Simulation summary

Compound, Symmetry, Functional, Total magnetic moment per atom [μB per atom]
Ga₉Co₄La₁₁, Cmmm, r²SCAN, 0.0
Ca₃Ni₃As₄O₁₆, P2₁/c, r²SCAN+U, 0.0
Mn₂PbO₆, P3̄1m, r²SCAN+U, 0.0
FeCrVTi, P4mm, r²SCAN, 0.3
TcO₅S, C2/c, r²SCAN, 0.0
IrCo₂, Pnma, r²SCAN, 1.6
Sr3AgPtO6, R-3c, r²SCAN, 0.0
CsSrNpBr6, P-31c, r²SCAN+U, 0.4
Ga₄In₃Sr₁₁, Fm3̄m, r²SCAN, 0.0
Fr2Mn3S4, Ibam, r²SCAN+rVV10, 0.0
O₂Mn₂F₉, C2/c, r²SCAN+U+rVV10, 0.0
NiTi₄O₂₀P₄, P2₁/c, r²SCAN+U, 0.1
RhCo₂Ti₃, P4/mmm, r²SCAN, 0.4
Ni₁₃V₂, P1̄, r²SCAN, 0.3
Pd₈MnGe₂, C2/m, r²SCAN, 0.0
Pu₂NaRb₃O₉, P3̄m1, r²SCAN+U, 0.0
Pd₂CoCs₂S₄, Fmmm, r²SCAN+rVV10, 0.0
CuLiF₃, Cc, r²SCAN, 0.0
TcGd₆O₁₂, R3̄, r²SCAN, 0.1
Co₃FeGe, Cmcm, r²SCAN, 1.5
Ru₃V₃Si₂, R3m, r²SCAN, 0.1
NpO₅Se, P2₁/m, r²SCAN+rVV10, 0.0
Ti3Zn3N, Fd-3m, r²SCAN, 0.0
PdRh₆Cr₅, Immm, r²SCAN, 0.0